r2SCAN gives orthorhombic Al$_{2}$ScN$_{3}$ in Pmn2$_{1}$ a theoretical density of 3.60 g/cc, a signed distance to the hull of all other phases (positive above) of 57 meV per atom and a cohesive energy E$_{c}$ of 6.02 eV atom⁻¹.

HSE06 gives monoclinic NiO$_{2}$H in Cm a calculated minimum direct band gap of 2.21 eV.